Calculated properties

- GeSi7 in R3: Tersoff (force field) mean atomic volume 19 A^3/atom
- cubic ZnTe in F-43m: PBE0 computed band-gap energy 2.8 eV; vs measured: band gap = 2.25 eV (zinc blende)
- orthorhombic RuTiO4 in Pmn21, -2.25% uniaxial strain along [001]: PBEsol total magnetic moment per atom 0.0 μB per atom
- trigonal Si3Ge2Sn in P3m1, -1% uniaxial strain along [1-100]: PW91 average DOS within approximately ±0.2 eV of the Fermi level 0.062 states/eV per atom
- RbOH in Cmcm, -1% biaxial strain in the (001) plane: PET-OMat-S+D3(BJ) (machine-learned potential) mean atomic volume 17 A^3/atom
- orthorhombic Mg3SeTe2 in C222: PET-OMat-S (machine-learned potential) (remark: without LO-TO splitting) highest optical phonon frequency at Γ 302 1/cm
- spinel CdGa2O4 in Fd-3m, +1% uniaxial strain along [110]: PET-MAD-S 1.6 (machine-learned potential) mean atomic volume 11 A^3/atom
- monoclinic AlGa6InN8 in Pm, -0.5% biaxial strain in the (010) plane: PET-OMat-S (machine-learned potential) E(ε) − E(0) 0.676 meV atom⁻¹, avg. in-plane stress (+ = tension) -1.762 GPa
- trigonal NiPtTe2 in P-3m1, -0.75% uniaxial strain along [1-100]: LDA average DOS within approximately ±0.2 eV of the Fermi level 0.639 states/eV per atom
- orthorhombic Ni5Pt3IrFe3 in Pmmm: MACE-MPA-0 (machine-learned potential) G_VRH 95.29 GPa, aggregate Young's modulus Y (VRH) 250.0 GPa, Poisson's ratio ν_H in the Hill approximation 0.312, longitudinal sound velocity v_l (polycrystalline) 5.124 km s⁻¹, v_t (polycrystal) 2.680 km s⁻¹, θ_D^el 380.4 K
- AlCuPBr, 2D slab, +0.5% biaxial strain in its plane: PBE average DOS within approximately ±0.2 eV of the Fermi level 0.513 states/eV per atom, E(ε) − E(0) 0.254 meV atom⁻¹, mean normal membrane stress (tension positive) 0.321 N/m
- B2 RuZr: PBE stiffness matrix element C44 63.75 GPa, orientationally averaged unscreened plasma frequency 4.690 eV, direction-averaged ρλ 17.04 10⁻¹⁶ Ω m², Poisson's ratio ν_H in the Hill approximation 0.309, longitudinal sound velocity v_l (polycrystalline) 5.635 km s⁻¹, v_t (polycrystal) 2.961 km s⁻¹